First-principles data

AuPS2 (space group Pm) | PET-OMat-S+D3(BJ) (machine-learned potential) | ΔEf -0.17 eV per atom
CdHg4Se2Te3 (space group I-4m2), (100) surface, 4.5 Å film | DFT (r2SCAN) | surface formation energy 0.15 J m⁻²
Ca-Bi compound CaBi (space group P4/mmm), neutral vacancy on the bismuth sublattice (VBi), 32-atom simulation cell | hybrid DFT (HSE06) | near-Fermi-level density of states (DOS, window half-width ≈ 0.4 eV) 0.283 states/eV per atom
AgZn2GaO4 (space group I-42m), (100) surface, 4.8 Å film | hybrid DFT (HSE06) | calculated lowest direct bandgap 2.252 eV